Calculated properties

At the r²SCAN+rVV10 level, an AgCuInGaTe4(110) slab [I-4, No. 82] (CuInTe2 termination above Te, from the bulk band edges) shows an electron affinity (EA) of 4.37 eV. According to r2SCAN, a SrAl2S4(011) slab [Fddd, No. 70] (S termination above 2 S and S, from the bulk band edges) has an electron affinity (EA) of 2.90 eV.